First-principles data

When orthorhombic Lu2AlSi2 (Immm, #71) (r2SCAN structure, axes a < b < c) is calculated with r2SCAN + Boltzmann transport with a constant relaxation time (remark: this method missed its lab check on Hall coefficients for a constant mean free path; so anisotropic that a polycrystal's value can lie far from the mean), the weak-field ordinary Hall coefficient at 295 K with the magnetic field along the a axis is 3.71 ×10⁻¹⁰ m³/C, the ordinary Hall coefficient for B ∥ b and ωcτ ≪ 1 at 295 K (RH < 0 for electrons) is 6.46 ×10⁻¹⁰ m³/C, the low-field ordinary Hall coeff. (295 K, B ∥ c, n-type negative) is 2.17 ×10⁻¹⁰ m³/C and the low-field ordinary Hall constant at 295 K, averaged over field directions (positive if hole-like) is 4.11 ×10⁻¹⁰ m³/C.
When the reaction HBr(g) → Br(surface) + 1/2 H2(g) on Br-covered Ag(100) at a coverage of 3.0 Br atoms/nm², starting from the clean surface (1.33 nm² cell) is calculated with r2SCAN+rVV10 (remark: this method missed its lab check), the integral reaction energy at this coverage, averaged from zero coverage is -1.59 eV.
We ran r2SCAN+rVV10 on an inhibitor layer of octylphosphonic acid (bound by OctPO3H2 → OctPO3H2*) on a-Al2O3 with a surface OH coverage of 7.2 per nm² (1.11 nm² cell, 0.9 molecules per nm²) (remark: one patch of a glass that a learned potential made; some protons have moved; the slab has a lower form) and found that its surface coverage θ from the molecules' van der Waals radii is 0.54, its maximum pinhole diameter is 5.2 Å and its average height of each molecule's highest atom above the surface is 4.7 Å.
We ran transition-state theory on RPBE//r2SCAN+rVV10 on the etch step (*Si)2(*SiF)SiF + HCl(g) → (*Si)2SiClF + *SiHF (HCl breaking the Si-Si dimer bond) on Si(100)-(2×1), with one F on each dimer atom (1.18 nm² cell) (remark: r2SCAN+rVV10 missed its lab check on barriers) and found that its log₁₀[r(1 Torr, 25 °C)/s⁻¹] for reaction from the gas phase (r per free site) is -25.6, its log₁₀[r(1 Torr, 250 °C)/s⁻¹] for reaction from the gas phase (r per free site) is -13.4 and its log₁₀[r(1 Torr, 600 °C)/s⁻¹] for reaction from the gas phase (r per free site) is -6.8.
When Al-terminated θ-CuAl2(110) under a thin melt-quenched SiOCH layer (layer of 53 atoms per nm², mean of 2 samples, cut with its top layer 1.35 Å above the next (Al) layer, termination variant 1, 163 Å² surface cell) is calculated with LAK + Boltzmann transport (remark: the same calculation in r2SCAN missed its lab check on pure metals; a learned potential made the layer), the diffuse scattering fraction 1 - p (0 for specular scattering) is 0.646, the resistivity size-effect coefficient per surface, Δρ × t, thick-film limit, average over current directions is 8.68 μΩ cm nm, the dρ/d(1/t) per surface in the thick-film limit, J ∥ [001] is 7.85 μΩ cm nm and the dρ/d(1/t) per surface in the thick-film limit, J ∥ [1-10] is 9.51 μΩ cm nm.
We ran dielectric-dependent range-separated hybrid r2SCAN on C-for-O substitution in a freestanding monolayer of BiOCl (remark: a further charge may be stable) and found that its equilibrium charge state at midgap is 2 e, its maximum stable defect charge q_max is 2 e and its lower end of the range of stable charges is -2 e.
We ran r2SCAN+rVV10 with HSE06 band edges on a Si interstitial defect (Si_i) in cristobalite-like GeSe2 (I-42d, #122) (remark: a lower state may be missing; such peaks were too low in GaN) and found that its peak emission energy Eem for electron capture at charge +1 (if radiative) is 0.94 eV.
We ran PBEsol on hexagonal SnNbS2 (P63/mmc, #194) (r2SCAN structure) and found that its G/A (ballistic) across (0001) is 0.101 ×10¹⁵ S/m², its G/A (ballistic) across (10-10) is 0.349 ×10¹⁵ S/m², its G/A (ballistic) across (11-20) is 0.330 ×10¹⁵ S/m² and its G/A (ballistic) across (10-11) is 0.349 ×10¹⁵ S/m².
When a surface O atom (bonded to 3 Sn, and to Mo of the adsorbate; 1.5 Å below the adsorbate-free surface's top heavy atom) beside the adsorbed product of the step MoO2Cl2 → MoO2Cl* + Cl* on clean (110) face of SnO2 in the rutile structure (coverage 0.78 per nm²) is calculated with HSE06 ΔSCF on r2SCAN+rVV10 geometries (remark: its lab check passed, but had no case like this; the product may have lower forms), the O 1s binding energy (referenced to the vacuum level of the adsorbate-free surface, calibrated to one measured line) is 537.27 eV and the binding energy offset of the oxygen 1s photoemission peak from the substrate's own peak is 0.26 eV.
We ran HSE06 on r2SCAN geometries on an O atom (bonded to 3 Ga; 2.78 Å from the defect) at an O vacancy holding one H (charge +1; as H on metal; the missing O was bonded to 3 Ga; nearest metals Ga at 1.7 Å, Ga at 2.5 Å, Ga at 2.6 Å, Ga at 3.6 Å and Ga at 3.6 Å) in amorphous form of Ga2O3 (remark: such values missed their lab check; a learned potential made the glass; includes a lasting rearrangement of the glass; the sign means little, as η is near 1) and found that its ¹⁷O quadrupolar coupling constant C_Q is 5.77 MHz.
When a complex of a Ge-on-Si substitution and an Al-on-Si substitution (Ge_Si–Al_Si) in alpha-quartz SiO2 (charge 0, spin 1/2, about C1 symmetry, nucleus: O with 1 Ge at 1.80 Å and 1 Al at 1.84 Å, with the most spin) is calculated with DD-PBE0 on HSE06 geometries (remark: HSE06, which gave the structure, may spread the hole too far), the ¹⁷O A_iso is -61.7 MHz, the anisotropic ¹⁷O hyperfine coupling constant b (A∥ = a + 2b) is -134 MHz, the quadrupolar coupling constant χ of oxygen-17 is -14.2 MHz and the integrated spin magnetization in the atom's Voronoi volume is 0.901 electrons.
When a Si atom (bonded to 4 O at 1.60 to 1.62 Å; 5.2 Å into the amorphous SiO2 from the electrode's outer plane) in a stack of amorphous SiO2 sandwiched between Mo(110) electrodes with 1.8 additional O atoms/nm² is calculated with PBEsol ΔSCF on r2SCAN geometries (remark: atoms' shifts narrowly missed their lab check; one small model of the interface; the stack has a lower, rebuilt form; the shift's zero is unsure by a few tenths of an eV; the frozen core made Si's shifts 12% too large in test molecules), the Si 2p binding energy shift relative to the average in amorphous SiO2 at 3 to 5.5 Å from the metal is -0.01 eV, the Si 2p BE shift excluding final-state screening, referenced to the mean line of the amorphous SiO2 region 3 to 5.5 Å from the metal is -0.04 eV and the final-state screening component of the Si 2p XPS shift relative to the mean line 3–5.5 Å into the amorphous SiO2 from the metal is 0.03 eV.
When tetragonal HfCd (P4/nmm, #129) (r2SCAN structure) is calculated with r2SCAN, the G/A (ballistic) across (001) is 0.392 ×10¹⁵ S/m², the G/A (ballistic) across (100) is 0.472 ×10¹⁵ S/m², the G/A (ballistic) across (110) is 0.517 ×10¹⁵ S/m², the G/A (ballistic) across (101) is 0.476 ×10¹⁵ S/m² and the G/A (ballistic) across (111) is 0.523 ×10¹⁵ S/m².
When gaseous Si(CF3)3 (name: tris(trifluoromethyl)silicon) is calculated with r2SCAN-D4//ωB97X-D3(BJ) (remark: this method's mean absolute error is over its lab check's limit), the EA_adiab is 3.37 eV.
When AlH2⁺ formation from gas-phase AlH2I (e⁻ + AlH2I → AlH2⁺ + I + 2e⁻) is calculated with PBE0-D3(BJ)//ωB97X-D3(BJ) (remark: not checked against measurements), the thermochemical reaction threshold ΔE(0 K) is 10.78 eV.
When an N dangling bond (backed by three Ga) with added H near the interface of SiO2 on the polar faces of GaN (1.0 Å into the GaN from interface 2, the N face, (000-1), of GaN against SiO2) is calculated with HSE06 (remark: one site in one model; shallow levels aren't counted; a lower structure may be missing), the stable charge from the valence band maximum to the conduction band minimum of GaN is 0.00 e.
When a two-quintuple-layer α-In2Se3 slab with stacking sequence AcBbA-BcCaB and both tetrahedral sides adjoining the van der Waals gap (sites lettered from the bottom, anions in capitals) is calculated with rev-vdW-DF2 with spin-orbit coupling (remark: not checked against measurements; a layer's own planes slip at some shifts, so it may keep its form only by symmetry), the change in average atomic-site electrostatic potential from the bottom layer to the top layer is -10.9 mV.
We ran r2SCAN on HfO2, tetragonal, S.G. P42/nmc, cation sites 6.25% Al and 6.25% Ta (clamped to the polar phase's (001) plane at 0% biaxial strain, in its own lowest orientation, one quasi-random Hf28Al2Ta2O64 cell) (remark: the same calculation in r2SCAN+rVV10 missed its lab check; the tetragonal cell is distorted, and is tetragonal only on average) and found that its εr^S (static, mean) is 23.0, its static κ normal to the film at fixed strain, in-plane fourfold axis is 27.4, its smallest principal static relative permittivity, strain-clamped is 16.3, its intermediate principal low-frequency dielectric constant at constant strain, ionic plus electronic is 25.1 and its ε_max^S (static, largest principal value) is 27.8.
We ran PBEsol on HSE06 geometries on a complex of a C-on-Si substitution and a C-on-Si substitution (C_Si–C_Si) in β-Si3N4 (charge -1, spin 1/2, about C1 symmetry, nucleus: Si with 4 N at 1.72 to 1.74 Å, 2.58 Å from the atom with the most spin) (remark: this charge is never the stable one) and found that its integrated spin magnetization in the atom's Voronoi volume is 0.033 electrons.
We ran ωB97M-V//ωB97X-D3(BJ) on ion-pair production in the gas phase (e + GeH2(OH)2 → GeH2(OH)⁺ + OH⁻ + e) (remark: not checked against measurements) and found that its thermochemical reaction threshold ΔE(0 K) is 10.18 eV.
When C2H3⁺ formation from gas-phase C2H3Cl (e⁻ + C2H3Cl → C2H3⁺ + Cl + 2e⁻) (parent molecule: chloroethylene) is calculated with B2GP-PLYP-D3(BJ)//ωB97X-D3(BJ) (remark: this method's mean absolute error is over its lab check's limit), the thermochemical reaction threshold ΔE(0 K) is 12.54 eV.
We ran harmonic transition-state theory on r2SCAN+rVV10//rev-vdW-DF2 on the dissociation of adsorbed MoO2Br into adsorbed MoO2 and Br on Mo(111) (remark: the same calculation in rev-vdW-DF2 missed its lab check on barriers) and found that its log10 of the forward rate coefficient in s⁻¹ at 200 °C is 9.8, its log10 of the forward rate coefficient in s⁻¹ at 300 °C is 10.3, its log10 of the forward rate coefficient in s⁻¹ at 400 °C is 10.6 and its log10(k_rev/s⁻¹) at 300 °C, per site at unit coverages is 7.8.
We ran HSE06 (partly with r2SCAN force constants) + T-matrix and Boltzmann transport on interstitial Ni in 3C-SiC (F-43m) (neutral) (remark: the same calculation in r2SCAN missed its lab check; may not be converged in the phonon mesh) and found that its lattice contribution to the thermal conductivity at 300 K with 1 × 10¹⁷ defects per cm³ is 538 W/m-K, its κph (T = 300 K, n_def = 1 × 10¹⁸ cm⁻³) is 514 W/m-K, its lattice thermal conductivity at 300 K for a defect concentration of 1 × 10¹⁹ cm⁻³ is 422 W/m-K, its κL at 300 K with 1 × 10²⁰ defects/cm³ is 245 W/m-K and its κph (T = 300 K, n_def = 1 × 10²¹ cm⁻³) is 92.4 W/m-K.
When the gas-phase dissociative electron attachment e⁻ + AlCl2Br → AlClBr⁻ + Cl is calculated with CCSD(T)//ωB97X-D3(BJ) (remark: not checked against measurements), the thermochemical reaction threshold ΔE(0 K) is 2.50 eV.
We ran PBE0-D3(BJ)//ωB97X-D3(BJ) on the gas-phase abstraction BCl3 + SiH3 → BCl2 + SiH3Cl (remark: the same calculation in ωB97M-V missed its lab check on activation energies; the saddle lies below the separated products) and found that its enthalpy barrier at 298 K with respect to the free reactants on the doublet potential energy surface is 34.6 kJ/mol.
When the reaction Hf(NMe2)4 → C8H23HfN4* + H* (by C-H scission; Hf(NMe2)4 = tetrakis(dimethylamido)hafnium) at a full inhibitor layer of acetylacetone (enol) (bound by Hacac → C5H7O2* + ½ H2; 2.7 per nm²) on bare (110) face of tungsten (1.48 nm² cell, gas at 10 Pa) is calculated with transition-state theory on optB88-vdW//r2SCAN+rVV10 (remark: not checked against measurements; a product has no bond to the surface, and might desorb; an unconfirmed saddle; assumes that the H is carried off; with estimated vibrations), the log10(net TOF / s⁻¹) at 150 °C, without competing reactions is -16.5, the log10(net TOF / s⁻¹) at 250 °C, without competing reactions is -14.7 and the log10(net TOF / s⁻¹) at 350 °C, without competing reactions is -13.4.
We ran LDA on rock salt GaN with Mg on 25% of the cation sites and Si on 25% of the cation sites (stress-free, one quasi-random Ga24Mg12Si12N48 cell) (remark: the same calculation in r2SCAN+rVV10 missed its lab check) and found that its energy difference from the wurtzite phase, E − E_wurtzite is 521.1 meV per formula unit.
When the reaction Zr(NMe2)4 → Zr(NMe2)3* + NMe2* (Zr(NMe2)4 = tetrakis(dimethylamido)zirconium) at a full inhibitor layer of (dimethylamino)trimethylsilane (bound by SiMe3(NMe2) + H* → SiC3H9* + C2H7N; 3.0 per nm²) on hydroxylated monoclinic ZrO2(-111) facet bearing 4.5 bridging OH groups per square nanometer (1.33 nm² cell) is calculated with rev-vdW-DF2//r2SCAN+rVV10 (remark: not checked against measurements; a higher saddle may lie on the way; from a constrained structure, not a true saddle), the transition-state level, with the zero of energy at the separated reactants is 3.11 eV, the activation barrier from the adsorbed state is 3.75 eV and the increase in TS energy caused by the inhibitor, relative to the uninhibited surface, each at its best site is 4.16 eV.
When one N atom replacing one O atom in a-InGaZnO4 cooled at a rate of 3 K ps⁻¹ (at an O site originally bonded to Ga at 1.84 Å, In at 2.06 Å, In at 2.12 Å) is calculated with DD-PBE0 (remark: a learned potential made the glass; not checked against measurements, and a related check on crystals missed; a single hole may be bound too weakly; one site in one model), the trap depth Ec − Et (+/0) is 1.59 eV, the trap depth Ec − Et (0/−) is 1.27 eV, the trap level Et − Ev (+/0) is 2.00 eV and the trap level Et − Ev (0/−) is 2.33 eV.
We ran a collision-limit estimate on PBE0-D3(BJ) on the gas-phase reaction SnH2(C2H4) → SnH2 + C2H4 (remark: not checked against measurements) and found that its log10 k∞ (s⁻¹), upper bound, 200 °C is 9.7, its log10 k∞ (s⁻¹), upper bound, 300 °C is 10.9 and its log10 k∞ (s⁻¹), upper bound, 400 °C is 11.7.
We ran HSE06 on r2SCAN geometries on substitutional Hg on the Zn site at the (11-20) prismatic stacking fault in hexagonal ZnO (P63mc, #186) (with a shift of 1/2[1-101], charge 0) (remark: not checked against measurements) and found that its E_seg at the site nearest the fault plane, negative for binding is -0.342 eV.
We ran HSE06 on hydrogen interstitial defect in a-In-Ga-O, In/Ga = 1/1 (180-atom sample no. 1, Fermi level at the conduction band minimum, against ½H2) (remark: a learned potential made the glass; not checked against measurements) and found that its ΔEf of the most stable configuration among the sites, q = +1 is -1.13 eV and its E_form at the most stable site (q = -1, hydride only for q = -1) is 0.84 eV.